First-principles data

compound & space group & case & functional & remark & result & experiment \\
\hline
SrAl$_4$O$_7$ & C2/c & - & GGA-PBEsol & - & lowest optical phonon at the zone centre (negative if imaginary) 96.31 cm⁻¹; mean electronic relative permittivity 2.842; long-wavelength refractive index (mean over directions) 1.686 & refractive index = 1.614 (at 589 nm, least principal value) \\
Al$_5$As$_4$Sb & I$\bar{4}$m2 & -0.5% [001] uniaxial strain & r²SCAN & - & lowest optical phonon at the zone centre (negative if imaginary) 64.72 cm⁻¹; mean lattice thermal conductivity at 300 K 47.94 W/(m K); lattice thermal conductivity across the c axis at 300 K 57.18 W/(m K); mean lattice thermal conductivity at 300 K with a single isotope of each element 48.46 W/(m K) & - \\
Ag2Hg2Sc2TeS5 & P1 & - & PET-OMAD-S (machine-learned potential) & - & lowest optical phonon at the zone centre (negative if imaginary) 21.53 cm⁻¹ & - \\
Nb$_2$Pd & I4/mcm & same cell size and shape as Nb$_2$Ni & PET-OMat-S (machine-learned potential) & - & lowest optical phonon at the zone centre (negative if imaginary) 87.91 cm⁻¹ & - \\
Cr$_3$Al & Fm$\bar{3}$m & - & r²SCAN & doubtful & lowest optical phonon at the zone centre (negative if imaginary) 216.9 cm⁻¹ & - \\
BiSbAlS$_4$Br & Cm & -0.8% (001) biaxial strain & HSE06+D3(BJ) & - & lowest optical phonon at the zone centre (negative if imaginary) 57.23 cm⁻¹ & - \\
Al2CO & I-42d & - & GGA-PBEsol & - & lowest optical phonon at the zone centre (negative if imaginary) 265.3 cm⁻¹; mean electronic relative permittivity 5.718; mean lattice thermal conductivity at 300 K 44.29 W/(m K); lattice thermal conductivity across the c axis at 300 K 41.95 W/(m K); lattice thermal conductivity along the c axis at 300 K 48.96 W/(m K); mean lattice thermal conductivity at 300 K with a single isotope of each element 44.36 W/(m K) & - \\
HgZn$_4$Te$_4$S & I$\bar{4}$ & - & PET-MAD-S 1.6 (machine-learned potential) & - & lowest optical phonon at the zone centre (negative if imaginary) 46.43 cm⁻¹ & - \\